Computed values

NbZr<sub>4</sub>C<sub>3</sub>N<sub>2</sub> (R-3m) / PBEsol+DMFT / largest paramagnetic-state d-shell local moment at long times 0.000 μ_B / maximum equal-time d-shell moment 1.659 μ_B / mass enhancement m*/m 1.018
SeO<sub>3</sub> (Cmcm), external pressure of 1 GPa / HSE06+D3 / computed direct gap E<sub>g</sub>,dir 4.088 eV
Si<sub>2</sub>PN<sub>3</sub> (P2<sub>1</sub>), in the unit cell of Ge<sub>2</sub>PN<sub>3</sub> / evGW0@r2SCAN / onset energy of strong light absorption (abs. coeff. 10/μm) 3.389 eV / reflectance at 589 nm 21.70 % / n(589 nm) 2.744 / imaginary refractive index (589 nm) 0.000 / n(193 nm) 2.515 / imaginary refractive index (193 nm) 1.633
BaSiCl<sub>6</sub> (Fm-3m) / MGGAC (remark: doubtful) / hole eff. mass (directional harmonic avg.) 3.232 m_0
ZnCdO<sub>2</sub> (P3m1), uniaxial strain ∥ [1-100]: +0.5% / r2SCAN meta-GGA / a 3.405 angstrom / unit cell dimension c 16.89 angstrom / mass density 6.186 g/cm^3 / ⟨d<sub>NN</sub>⟩ 2.036 angstrom / shortest Zn nearest-neighbour distance 1.943 angstrom / longest Zn–X distance (X = first-shell neighbor) 2.043 angstrom
Y<sub>4</sub>Eu<sub>4</sub>Ba (I4/mmm) / DFT-LDA / D(E) averaged from about 0.2 eV below to about 0.2 eV above E<sub>F</sub> 1.707 states/eV per atom / spin polarization P close to the Fermi level 15.59 % / maximum atom-resolved spin moment 6.823 μ_B
Lu3O4Br (P4/mmm) / MACE-MPA-0 (machine-learned potential) / E<sub>f</sub> -3.44 eV atom⁻¹
pyrite-type PbO<sub>2</sub>, biaxially strained by -1% in the (001) plane / mBEEF / E(ε) − E(0) 1.847 meV/atom / mean in-plane stress σ<sub>∥</sub> (positive = tensile) -2.001 GPa